DFT results

WC gives cubic CoRh<sub>7</sub> (Fm-3m, No. 225) (remark: not the ground state) a net magnetic moment μ of 0.41 μB/atom.

PBEsol gives orthorhombic MnCo<sub>4</sub>Cd<sub>2</sub>In (Pmmm, No. 47) (remark: without LO-TO splitting) a highest-frequency Γ mode without LO–TO splitting of 268 cm-1.